According to LAK on r2SCAN geometries, an O atom (bonded to 2 In and 1 Zn; 3.98 Å from the defect) at interstitial H (charge -1; as a hydroxyl; nearest metals In at 2.4 Å, In at 2.7 Å, In at 2.7 Å, In at 3.3 Å and In at 3.4 Å) in amorphous In-Zn-O with In:Zn = 2:1 (remark: such values missed their lab check; a learned potential made the glass; it may ionize in a larger cell; metals trap two of the electrons, and in HSE06 such forms are almost never as stable as charge +1) has a C_Q(¹⁷O) of 4.30 MHz.

At the rev-vdW-DF2 level, (CH3)3CNH2* dissociation to (CH3)3CNH* + H* on Cl/Mo(110) with 8.0 Cl atoms/nm² (surface cell area 1.12 nm²) (remark: the layer rearranges into a higher form than its reference, and a lower one may exist) shows a N-H separation at the saddle point for the dissociating bond of 1.37 Å, a TS imaginary mode frequency with a frozen slab (absolute value) of 1290 cm⁻¹, a net Bader charge of the adsorbate at the transition state of -0.29 e and a ΔE_ZPE‡ for the forward reaction of -0.19 eV.

According to rev-vdW-DF2//r2SCAN+rVV10, the etch step F2(g) → F (on a further Si and a further Ge) + F (on a further Si), with the surface's Si-Ge parted (the first reaction of F2 near the Si-Ge dimer bond of (*GeF)(*Si)2SiF) on Si0.5Ge0.5(100)-(2×1), with one F on each dimer atom (near the site: one Ge that starts bonded to F at 1.75, Si at 2.40, Si at 2.47 and Ge at 2.44 Å, 1.22 nm² cell) (remark: not checked against measurements; one random arrangement of the alloy) has an E_ads of the reactant (negative if bound) of -0.16 eV and a ΔE (separated reactants → product) of -5.40 eV.

At the PBE0-D3(BJ)//ωB97X-D3(BJ) level, the gas-phase abstraction Ni(dmap)2 + CH3 → Ni(CH3N(CH3)CH2CH(CH2)O)(dmap) + CH4 (dmap: 1-dimethylamino-2-propoxide) (remark: the same calculation in ωB97M-V missed its lab check on activation energies) shows a ΔH‡(298 K) relative to separated reactants on the doublet surface of 38.9 kJ/mol.